DFT results

When ordered In0.25Al0.75As in P2/c is calculated with hybrid DFT (HSE06), the calculated E_g is 0.00 eV.
When titanium trisulphide in P2_1/m is calculated with LC-ωPBE, the calculated E_g is 5.84 eV. When it is measured, the band gap is 1.3 eV.
We ran hybrid DFT (HSE06) on Sn6Pb2Se7S in Cm (-2% biaxial strain in the (010) plane) and found that its calculated E_g is 0.83 eV.
When Zn4PtSr in P-6m2 is calculated with hybrid DFT (HSE06), the calculated E_g is 0.00 eV.
When Cd3Zn4SSe6 in Cm (+1.5% uniaxial strain along [010]) is calculated with GLLB-SC, the calculated E_g is 1.80 eV.
When PtTiTe4 in P2/m (at 4 GPa) is calculated with DFT-LDA, the calculated E_g is 0.00 eV.
When IrRu2O6 in P-3m1 (+1.6% biaxial strain in the (0001) plane) is calculated with HSEsol+SOC, the calculated E_g is 0.00 eV.
When Pb3RuY3Ge2 in P-62m (on the lattice of Y3RuGa3Ge2) is calculated with optB86b-vdW, the calculated E_g is 0.00 eV.
When A15 Nb3Al in Pm-3n (at 3 GPa) is calculated with HISS, the calculated E_g is 0.00 eV. Experiment gives Nb3Al (Pm-3n) at ambient pressure a band gap of 0 eV (a metal, no gap).
When Ag2SnSe3 in Cmc21 is calculated with PBE0, the calculated E_g is 1.38 eV. Experimentally, Ag2SnSe3 (phase not stated) has a band gap of 0.81 eV (293 K, photoelectric gap, photoconductivity).
When Zn8S3Se4Te in P4/mmm is calculated with hybrid DFT (HSE06), the calculated E_g is 0.00 eV.
We ran DFT (r2SCAN) on WMo3Mg4N8 in Imm2 (-1% biaxial strain in the (001) plane) and found that its calculated E_g is 0.76 eV.